Calculated properties

DFT (r2SCAN) run on hydroxylated α-Al2O3(0001), with 5.1 terminal OH and 5.1 bridging OH per nm², recoil ejection of Al(OH) from the surface, Al(OH) with 3 Al-O bonds to the surface given a translational kick straight out along the normal, its Al starting 2.31 Å under the highest atom, in a 1.37 nm² cell at 0 K finished: mean Al–O anchoring bond length, pre-kick = 1.78 Å, Al-O bond distance internal to the group, pre-kick = 1.70 Å, O-H bond distance internal to the group, pre-kick = 0.96 Å, total Bader charge of the group before recoil = 1.66 e, net atomic charge from Bader analysis of the Al atom about to be kicked = 2.47 e, mean partial charge from Bader analysis on the oxygen attached to it before momentum transfer = -1.62 e